Simulation summary

Calculations on Ba2Ni3 (space group P-3m1) with r2SCAN+rVV10 yield a formation energy per atom of 0.00 eV atom⁻¹.
With r2SCAN+rVV10, we obtain for monoclinic C12H10N2O4SZn (space group C2/c) a formation energy per atom of -0.31 eV atom⁻¹.
With r²SCAN, we obtain for a configurationally random alloy of Cu2Si0.25Ge0.75Se3 (space group Cc) a formation energy per atom of -0.31 eV atom⁻¹.
With r²SCAN, we obtain for a configurationally random alloy of Y1.5La1.5Ru (space group Pnma) (remark: The cell didn't keep the structure that is given, since the atoms of one kind of site moved 0.26 Å together, so its values are those of a distorted form) a formation energy per atom of -0.26 eV atom⁻¹.
With r²SCAN, we obtain for Ba5Au2In (space group I4/mcm) a formation energy per atom of -0.57 eV atom⁻¹.
With r2SCAN+rVV10, we obtain for a configurationally random alloy of CuxAg1−xAlTe2 (x = 0.375) (space group I-42d) a formation energy per atom of -0.39 eV atom⁻¹.
Calculations on IrVTe4 (space group Cm) with r2SCAN+rVV10 yield a formation energy per atom of -0.38 eV atom⁻¹.
With r²SCAN, we obtain for a random alloy of Nb3Te0.5Pb0.5 (space group Pm-3n) a formation energy per atom of -0.13 eV atom⁻¹.
With r²SCAN, we obtain for a random alloy of Cu2ZnGe0.125Sn0.875S4 (space group I-42m) a formation energy per atom of -0.57 eV atom⁻¹.
Calculations on rhombohedral Hf4NbC5 (space group R-3m) with r²SCAN yield a formation energy per atom of -1.00 eV atom⁻¹.
With r2SCAN+rVV10, we obtain for monoclinic InCrTe4 (space group C2/m) a formation energy per atom of -0.27 eV atom⁻¹.
With r²SCAN, we obtain for a configurationally random alloy of SrxBa1−xO2 (x = 0.743) (space group I4/mmm) a formation energy per atom of -2.08 eV atom⁻¹.
With r²SCAN, we obtain for a random alloy of Co21Ge0.5W1.5B6 (space group Fm-3m) a formation energy per atom of -0.13 eV atom⁻¹.
With r²SCAN, we obtain for monoclinic La5Ir2O12 (space group C2/m) a formation energy per atom of -2.81 eV atom⁻¹.
With r2SCAN+rVV10, we obtain for triclinic AgVP2Se6 (space group P1) a formation energy per atom of -0.38 eV atom⁻¹.
Calculations on a configurationally random alloy of CaVxTi1−xO3 (x = 0.625) (space group Pnma) with r2SCAN+U yield a formation energy per atom of -3.13 eV atom⁻¹.
Calculations on hexagonal Ba3Ir(CN)3 (space group P63/m) with r²SCAN yield a formation energy per atom of -0.78 eV atom⁻¹.
With r²SCAN, we obtain for a configurationally random alloy of ScCoxPt1−xSi (x = 0.75) (space group Pnma) a formation energy per atom of -0.90 eV atom⁻¹.
Calculations on rhombohedral BaMo2(PO4)3 (space group R-3c) with r2SCAN+U yield a formation energy per atom of -2.55 eV atom⁻¹.
With r²SCAN, we obtain for monoclinic strontium zinc tungstate a formation energy per atom of -2.71 eV atom⁻¹.
Calculations on wurtzite CdSe (space group P63mc) with r2SCAN+rVV10 yield a formation energy per atom of -0.73 eV atom⁻¹. Experimentally, it has a formation enthalpy of -32.6 kcal/mol (300 K).
Calculations on a random alloy of Zr0.5Ti0.5Si (space group Pnma) with r²SCAN yield a formation energy per atom of -0.85 eV atom⁻¹.
With r²SCAN, we obtain for a configurationally random alloy of AgGaxIn1−xO2 (x = 0.1) (space group R-3m) a formation energy per atom of -1.25 eV atom⁻¹.
Calculations on a configurationally random alloy of Zn2MoO4(Se0.2Te0.8O3) (space group P21) with r²SCAN yield a formation energy per atom of -1.68 eV atom⁻¹.